Calculated properties

compound  space group  system  method  density of states within about 0.4 eV of the Fermi level [states/eV per atom]
Ag4In2SnSb  Pmm2  neutral vacancy on the Sn sublattice, supercell size: 32 atoms  r2SCAN+rVV10  0.350